Calculations on TiCuLi3Se4 [P-42m, No. 111] (temperature: 600, doping: 21) with scattering in proportion to the density of states in r2SCAN with spin-orbit coupling yield a Seebeck coefficient α with DOS-proportional scattering at an n-type doping level of 10²¹ cm⁻³ and 600 K of -9 μV K⁻¹ and a p-type Seebeck coefficient S (p = 10²¹ cm⁻³, T = 600 K, τ⁻¹ ∝ DOS) of 98 μV K⁻¹.